amorphous In-Zn-O with In:Zn = 1:3, Zn atom (bonded to 4 O; 3.08 Å from the defect) at an O vacancy holding two H (charge +2; as one H on metal and a hydroxyl; the missing O was bonded to 3 In and 1 Zn; nearest metals Zn at 2.1 Å, In at 2.1 Å, In at 2.2 Å, In at 2.7 Å and Zn at 2.8 Å) by HSE06 on r²SCAN geometries (remark: such values missed their lab check; a learned potential made the glass) -> quadrupole coupling C_Q of ⁶⁷Zn 31.2 MHz
amorphous InGaZnO_x (In/Ga/Zn molar ratio 1/1/2), Zn atom (bonded to 3 O; 3.47 Å from the defect) at an O vacancy (charge 0; the missing O was bonded to 1 In, 1 Ga and 2 Zn; nearest metals In at 1.5 Å, Zn at 2.2 Å, Zn at 2.3 Å, Ga at 2.7 Å and Zn at 3.5 Å) by r2SCAN meta-GGA (remark: such values missed their lab check; a learned potential made the glass) -> quadrupole coupling C_Q of ⁶⁷Zn 50.3 MHz, field-gradient asymmetry η 0.58
InGaZnO4 (amorphous, quench rate = 270 K/ps), Zn atom (bonded to 4 O; 3.61 Å from the defect) at interstitial H (charge +1; as a hydroxyl; nearest metals Zn at 2.4 Å, Zn at 2.5 Å, Ga at 2.6 Å, In at 2.8 Å and Zn at 2.8 Å) by LAK on r²SCAN geometries (remark: such values missed their lab check; a learned potential made the glass; includes a lasting rearrangement of the glass) -> quadrupole coupling C_Q of ⁶⁷Zn 15.7 MHz
amorphous In-Ga-Zn oxide (In:Ga:Zn = 5:1:6), Zn atom (bonded to 4 O; to 5 O without the defect; 2.58 Å from the defect) at an O vacancy (charge 0; the missing O was bonded to 1 In and 3 Zn; nearest metals In at 1.5 Å, Zn at 1.8 Å, Zn at 1.9 Å, Zn at 2.6 Å and Zn at 3.0 Å) by r2SCAN meta-GGA (remark: such values missed their lab check; a learned potential made the glass) -> quadrupole coupling C_Q of ⁶⁷Zn 10.6 MHz, field-gradient asymmetry η 0.35